bare Re(0001), surface Re atom (bonded to 12 Re; 2.1 Å below the surface's top heavy atom; one of 16 alike) by PBEsol ΔSCF on r2SCAN+rVV10 geometries -> core-level Re 4f7/2 binding energy (from the Fermi level, calibrated to one measured line) 40.34 eV, core-level Re 4f7/2 binding-energy shift (relative to the substrate's own line) -0.10 eV